DFT results

formula & space group & case & theory & DOS within ~0.2 eV of EF [states/eV per atom] & energy relative to the unstrained structure [meV/atom] & mean biaxial stress (tension positive) [GPa] \\
\hline
La2AlSi & Amm2, #38 & -4.5% biaxial strain in the (010) plane & PBEsol & 0.693 & 35.40 & -4.925 \\